Simulation summary

formula	method	remark	result
single Cu adatom on Mo(110) with Zr in a quarter of its top layer	transition-state theory on RPBE with r2SCAN+rVV10's prefactor	not checked against measurements; the added element's arrangement is assumed	hopping rate per path in the easiest direction at 25 °C 1500 s⁻¹; hopping rate per path in the easiest direction at 100 °C 110000 s⁻¹; hopping rate per path in the easiest direction at 250 °C 1.5e+07 s⁻¹; hopping rate per path in the easiest direction at 400 °C 2.3e+08 s⁻¹
single Ru atom adsorbed on a pseudomorphic Pt bilayer on Ir(111)	transition-state theory on RPBE with r2SCAN+rVV10's prefactor	not checked against measurements; the added element's arrangement is assumed; only a scale, as the barrier is under 3 kT	hopping rate per path in the easiest direction at 400 °C 1.3e+11 s⁻¹
a single Rh adatom on graphene	transition-state theory on rev-vdW-DF2 with r2SCAN+rVV10's prefactor	the same calculation in r2SCAN+rVV10 missed its lab check on barriers	hopping rate per path in the easiest direction at 25 °C 2.5e+08 s⁻¹; hopping rate per path in the easiest direction at 100 °C 1.5e+09 s⁻¹; hopping rate per path in the easiest direction at 250 °C 1.1e+10 s⁻¹; hopping rate per path in the easiest direction at 400 °C 3.4e+10 s⁻¹
isolated Cu adatom on one Re layer pseudomorphic with Ru(0001)	transition-state theory on r2SCAN+rVV10	not checked against measurements; the added element's arrangement is assumed; only a scale, as the barrier is under 3 kT	hopping rate per path in the easiest direction at 400 °C 1.9e+11 s⁻¹
isolated Mo adatom on one Zn layer pseudomorphic with Cu(100)	transition-state theory on r2SCAN+rVV10	not checked against measurements; the adatom is metastable, as it's lower once it enters or rearranges the surface; the adatom is partly embedded, or the surface buckles under it; the added element's arrangement is assumed	hopping rate per path in the easiest direction at 25 °C 1.5e+06 s⁻¹; hopping rate per path in the easiest direction at 100 °C 2.6e+07 s⁻¹; hopping rate per path in the easiest direction at 250 °C 6.8e+08 s⁻¹; hopping rate per path in the easiest direction at 400 °C 4.1e+09 s⁻¹
Mo adatom on W(100)	transition-state theory on r2SCAN+rVV10	this method missed its lab check on barriers; the slab's magnetism may be an artefact	hopping rate per path in the easiest direction at 25 °C 3.8e-19 s⁻¹; hopping rate per path in the easiest direction at 100 °C 6.8e-13 s⁻¹; hopping rate per path in the easiest direction at 250 °C 9e-06 s⁻¹; hopping rate per path in the easiest direction at 400 °C 0.080 s⁻¹
individual nitrogen atom on otherwise adsorbate-free W$_{2}$N(001) with a tetragonal β-Mo$_{2}$N-type lattice	transition-state theory on RPBE with rev-vdW-DF2's prefactor	the same calculation in r2SCAN+rVV10 missed its lab check on barriers; the adatom is metastable, as it's lower once it enters or rearranges the surface; the surface is metastable, as it has a lower form	hopping rate per path in the easiest direction at 25 °C 4000 s⁻¹; hopping rate per path in the easiest direction at 100 °C 320000 s⁻¹; hopping rate per path in the easiest direction at 250 °C 4.8e+07 s⁻¹; hopping rate per path in the easiest direction at 400 °C 7.7e+08 s⁻¹
single W adatom on Ta(110) with Si in a quarter of its top layer	transition-state theory on r2SCAN+rVV10	not checked against measurements; a lower route may have been missed; the adatom is metastable, as it's lower once it enters or rearranges the surface; the added element's arrangement is assumed	hopping rate per path in the easiest direction at 25 °C 1.2e-20 s⁻¹; hopping rate per path in the easiest direction at 100 °C 4.1e-14 s⁻¹; hopping rate per path in the easiest direction at 250 °C 1.2e-06 s⁻¹; hopping rate per path in the easiest direction at 400 °C 0.016 s⁻¹